DFT results

Crystal	System	Theory	Remark	Adsorbate-modified work function [eV]
pristine molybdenum (110) substrate	intact adsorbed SiMeCl3, surface coverage 0.89 nm⁻²	r2SCAN on r2SCAN+rVV10 geometries	at best metastable, as a reacted form is lower	3.84
pristine rhodium (111) substrate	intact adsorbed Co(CO)3(NO), surface coverage 1.01 nm⁻²	r2SCAN on r2SCAN+rVV10 geometries	at best metastable, as a reacted form is lower	5.42
pristine cobalt (0001) substrate	reacted Br2 (split into 2 × Br (on Co)), surface coverage 1.19 nm⁻²	r2SCAN on r2SCAN+rVV10 geometries	other products may be lower	4.86
clean (100) facet of the cubic polymorph of TaN (distorted structure)	intact adsorbed ZrCp(NMe2)3, surface coverage 0.65 nm⁻²	r2SCAN on r2SCAN+rVV10 geometries	the thin slab distorts; the surface is metastable, as it has a lower form	2.56
O-precovered Ru(0001) (0.25 ML, hcp sites, 2×2)	intact adsorbed WCl5, surface coverage 0.99 nm⁻²	r2SCAN on r2SCAN+rVV10 geometries	-	5.93
pristine palladium (111) substrate	intact adsorbed SiMe2(NMe2)2, surface coverage 0.95 nm⁻²	r2SCAN on r2SCAN+rVV10 geometries	-	3.42
pristine copper (111) substrate	adsorbed product of the step N2H4 → NHNH2* + H* (N2H4 dissociates at a bond to H), surface coverage 1.14 nm⁻²	r2SCAN on r2SCAN+rVV10 geometries	the product may have lower forms	3.82
clean (010)-oriented NiSi surface (Pnma convention, b shorter than a and c)	intact adsorbed SiH3(NEt2), surface coverage 0.89 nm⁻²	r2SCAN on r2SCAN+rVV10 geometries	the thin slab distorts; the surface is metastable, as it has a lower form	3.60